Compound	System	Method	Remark	r(Si-C) [Å]	Minimum Si–Cl bond length [Å]	Si-Cl bond length (max) [Å]	Bond length between adsorbate Si and surface N [Å]	Height z (z = 0 at the top heavy atom of the adsorbate-free surface) [Å]
pristine TiN(100)	Si atom (bonded to 2 C and 2 Cl, and to N of the surface) of intact adsorbed SiMe2Cl2, coverage 0.86 per nm²	r2SCAN+rVV10	partly dissociated, with a bond stretched by over 18%; at best metastable, as a reacted form is lower	1.88	2.42	2.43	1.75	2.0